Computed values

substitutional Mg on the Ru site at the Σ5(310)[001] symmetric tilt grain boundary of CsCl-type RuAl, 1.18 solute atoms/nm² by PBEsol (remark: not checked against measurements) => E_seg (best site, relative to the matching site in bulk RuAl, negative if bound) -1.16 eV